DFT results

When CoPtPd2Si4 in Pm is calculated with PBE, the density of states N(E) averaged over approximately E$_{F}$ ± 0.2 eV is 0.267 states/eV per atom.
We ran PBEsol on HfZrSi2 in P21/c (-1.5% uniaxial strain along [001]) and found that its cell volume per atom is 16.9 Å³/atom.
We ran MACE-MPA-0 (machine-learned potential) on Al$_{2}$Co in P$\bar{3}$m1, No. 164 and found that its elastic tensor component C$_{44}$ is 43.62 GPa, its Poisson's ratio from the Hill-averaged bulk and shear moduli is 0.313, its longitudinal sound velocity v$_{l}$ (polycrystalline) is 6.170 km/s, its aggregate shear-wave velocity V$_{S}$ is 3.222 km/s and its Debye temperature (elastic) is 450.4 K.
When iron palladium in R$\bar{3}$m, No. 166 is calculated with PBE, the lattice parameter along the a axis is 2.729 Å, the c is 13.06 Å, the calculated density is 9.603 g cm⁻³, the average nearest-neighbor distance is 2.686 Å, the distance from iron to the closest atom in its first coordination shell is 2.686 Å and the longest Fe bond length in the first coordination shell is 2.729 Å.
We ran AM05 on scandium niobate in P$\bar{4}$m2, No. 115 (remark: without LO-TO splitting) and found that its ω$_{max}$(Γ) is 653 cm⁻¹.
When LaKO$_{2}$ in R$\bar{3}$m, No. 166 is calculated with PBE (remark: doubtful), the hole eff. mass (directional harmonic avg.) is 1.401 m0.
We ran PBE+D3(BJ) on MoReS3Se in P3m1 (-3% biaxial strain in the (0001) plane) and found that its cell volume per atom is 16.8 Å³/atom.
When AlB$_{4}$P$_{5}$ in R3m, No. 160 is calculated with PBE, the ΔE$_{f}$ is -0.29 eV atom⁻¹.
We ran RPBE on hexagonal Ni2In in P63/mmc (at 6 GPa) and found that its calculated band-gap energy is 0.00 eV.
When TiMg$_{2}$SiO$_{6}$ in R3, No. 146 (+3% [0001] uniaxial strain) is calculated with rigid-ion Morse (force field), the cell volume per atom is 10.1 Å³/atom.
When MoReS4 in P-6m2 (on the lattice of MoReSe4) is calculated with r2SCAN, the density of states N(E) averaged over approximately E$_{F}$ ± 0.2 eV is 0.419 states/eV per atom.
We ran MACE-MPA-0 (machine-learned potential) on WTi3O8 in Cm (remark: without LO-TO splitting) and found that its ω$_{max}$(Γ) is 653 cm⁻¹.
We ran PBE on a sheet of WMoO6 (+4.5% biaxial strain in its plane) (remark: doubtful) and found that its longest O bond length in the first coordination shell is 2.270 Å.
When antimony in Pm$\bar{3}$m, No. 221 is calculated with revPBE+D3, the bulk modulus K is 61 GPa. Measurements on Sb (R-3m) find a bulk modulus of 38.3 GPa (298 K).
We ran WC on Pt2TlS3 in P-3m1 (+1.5% biaxial strain in the (0001) plane) and found that its calculated band-gap energy is 0.89 eV.
When Hf$_{2}$ZrPb$_{3}$O$_{9}$ in P4mm, No. 99 is calculated with rev-vdW-DF2, the cell volume per atom is 14.4 Å³/atom.
We ran PBE on Fe$_{2}$V$_{3}$Si$_{3}$ in Cmcm, No. 63 and found that its ΔE$_{f}$ is -0.41 eV atom⁻¹.
We ran r2SCAN on GaIn$_{2}$P$_{3}$ in I$\bar{4}$m2, No. 119 and found that its calculated band-gap energy is 1.22 eV.
We ran MACE-MPA-0 (machine-learned potential) on TaAu7 in Im-3m and found that its cell volume per atom is 18.2 Å³/atom.
When CsCl-type CuSc is calculated with RPBE, the density of states N(E) averaged over approximately E$_{F}$ ± 0.2 eV is 0.723 states/eV per atom and the mean Fermi speed is 4.651 10⁵ m/s.
We ran PET-OMat-S (machine-learned potential) on AlGaInP$_{3}$ in P3m1, No. 156 (biaxially strained by -1% in the (0001) plane) and found that its E$_{strain}$ is 2.232 meV/atom and its average of the two in-plane principal stresses (tension taken as positive) is -1.602 GPa.
We ran PBE on alpha-dipotassium carbonate in P6$_{3}$/mmc, No. 194 (+1.5% [0001] uniaxial strain) (remark: without LO-TO splitting) and found that its ω$_{max}$(Γ) is 1370 cm⁻¹.
We ran PET-OMat-S (machine-learned potential) on Li4YNbN4 in P2/m and found that its bulk modulus K is 118 GPa.
We ran PBE0 on Mg2CdZnO4 in R3m (at 4.5 GPa) and found that its calculated E$_{g}$ (direct) is 3.690 eV.